First-principles data

1. Ag1 Au1 Pd1 Sn2 (P4/nmm, tetragonal): r²SCAN resistivity times mean free path along worst axis 15.1 ×10⁻¹⁶ Ω m²
2. delta′-SrSiO₃: r²SCAN mean Bader charge (Sr) 1.66 e, mean Bader charge (Si) 3.31 e, mean Bader charge (O) -1.66 e
3. O12 Os1 Sc6 (R3̄, rhombohedral): r²SCAN mean Bader basin volume (Sc) 8.5 Å³, mean Bader basin volume (Os) 10.1 Å³, mean Bader basin volume (O) 12.8 Å³
4. Tl2Mn3S6 (C2/m): r²SCAN band centre from the Fermi level (filled shells, S 3p) -3.46 eV